Computed values

r2SCAN run on La4Rh3 (space group I-43d, No. 220), neutral interstitial Rh (Rh_i), supercell of 28 atoms, under rhodium-rich conditions finished: formation energy = 0.10 eV
PBEsol run on CaMg3Bi3 (space group R-3, No. 148), neutral vacancy on the Mg sublattice (VMg), 28-atom cell, μ_i = μ_i(pure element) finished: formation energy = 1.36 eV
r2SCAN run on Ba4ScBi3O12 (space group Im-3m, No. 229), neutral vacancy on the Ba sublattice (VBa), 40-atom cell, μ_i = μ_i(pure element) (remark: doubtful: the cell's symmetry or starting geometry may have kept it from a lower structure) finished: formation energy = 6.58 eV
r2SCAN+SOC run on AgAuSn (space group F-43m, No. 216), neutral Au on the Sn site (AuSn), 24-atom cell, μ_i = μ_i(pure element) (remark: doubtful: it includes the strain energy of another functional's geometry) finished: formation energy = 0.85 eV
HSE06 run on Cd3Hg2ZnTe6 (space group P1, No. 1), neutral vacancy on the Te sublattice (VTe) (site 1 of 6), 36-atom cell, μ_i = μ_i(pure element) (remark: doubtful: it includes the strain energy of another functional's geometry) finished: formation energy = 1.93 eV
r2SCAN run on Ga3AlNAs3 (space group Pm), neutral Al-on-Ga antisite (site 3 of 3), 32-atom cell, from the pure elements finished: formation energy = -0.72 eV
r2SCAN+SOC run on SrAuF4 (space group I4/mcm, No. 140), neutral Au on the Sr site (AuSr), 24-atom cell, μ_i = μ_i(pure element) (remark: doubtful: it includes the strain energy of another functional's geometry) finished: formation energy = 9.98 eV
PET-OMat-S (machine-learned potential) run on YTlSeTe (space group P-6m2, No. 187), neutral interstitial Se (Se_i), 32-atom cell, μ_i = μ_i(pure element) finished: formation energy = 0.36 eV
PBEsol run on TiCoNi4Al4 (space group P1, No. 1), neutral vacancy on the Ni sublattice (VNi) (next to 6 Al and 2 Ti), 30-atom cell, μ_i = μ_i(pure element) finished: formation energy = 1.38 eV
SevenNet-l3i5 (machine-learned potential) run on HfFe4Pt (space group F-43m), neutral Pt-on-Fe antisite, 24-atom cell, from the pure elements finished: formation energy = -1.18 eV
TM run on Ti4Fe5Al (space group P4/mmm, No. 123), neutral vacancy on the Fe sublattice (VFe) (next to 6 Fe and 8 Ti), 40-atom cell, μ_i = μ_i(pure element) (remark: doubtful: it includes the strain energy of another functional's geometry) finished: formation energy = 2.59 eV
PBEsol run on La8Ge5Bi (space group I-4, No. 82), neutral vacancy on the Ge sublattice (VGe) (site 1 of 2), 28-atom cell, μ_i = μ_i(pure element) finished: formation energy = 2.67 eV
r2SCAN+rVV10 run on Cs2MnF2Cl4 (space group I4/mmm), neutral F vacancy, 36-atom cell, from the pure elements (remark: doubtful: it includes the strain energy of another functional's geometry) finished: formation energy = 2.98 eV
OFR2 run on NbIr7 (space group Fm-3m, No. 225), neutral vacancy on the Ir sublattice (VIr) (next to 12 Ir), supercell of 32 atoms, under iridium-rich conditions (remark: doubtful: it includes the strain energy of another functional's geometry) finished: formation energy = 2.01 eV
r2SCAN run on Pt2Ni3Sn4 (space group P3m1), neutral Sn-on-Pt antisite (8-fold site), 36-atom cell, from the pure elements finished: formation energy = 1.94 eV
r2SCAN run on RbTi5Se8 (space group C2/m, No. 12), neutral interstitial Ti (Ti_i), 28-atom cell, μ_i = μ_i(pure element) finished: formation energy = -0.06 eV
HSE06 run on NbWS2Se2 (space group P3m1, No. 156), neutral vacancy on the Nb sublattice (VNb) (next to 6 Se), 48-atom cell, μ_i = μ_i(pure element) (remark: doubtful: it includes the strain energy of another functional's geometry) finished: formation energy = 4.39 eV
TM run on ZrTiSb2 (space group P2_1, No. 4), neutral interstitial Ti (Ti_i), 32-atom cell, μ_i = μ_i(pure element) (remark: doubtful: it includes the strain energy of another functional's geometry) finished: formation energy = 2.57 eV
SG4 run on MgZn5S5Se (space group Cm, No. 8), neutral vacancy on the S sublattice (VS) (site 4 of 5), 36-atom cell, μ_i = μ_i(pure element) (remark: doubtful: it includes the strain energy of another functional's geometry) finished: formation energy = 3.77 eV
r2SCAN run on AgAuAl2O4 (space group P-6m2, No. 187), neutral vacancy on the Au sublattice (VAu), 32-atom cell, μ_i = μ_i(pure element) finished: formation energy = 0.28 eV
r2SCAN run on Sc6MnAs2 (space group P-62m, No. 189), neutral O in an interstitial position (O_i), 27-atom cell, μ_i = μ_i(pure element) finished: formation energy = -5.47 eV
HSE06 run on SrLaAgS2Te (space group Cmcm), neutral Te-on-S antisite, 36-atom cell, from the pure elements finished: formation energy = 0.72 eV
LDA run on Pb7S3Se4 (space group C2/m, No. 12), neutral vacancy on the S sublattice (VS) (site 2 of 2), 28-atom cell, μ_i = μ_i(pure element) finished: formation energy = 2.34 eV
PBEsol run on CsTaP2O8 (space group C2/m), neutral P interstitial, 48-atom cell, from the pure elements finished: formation energy = 3.16 eV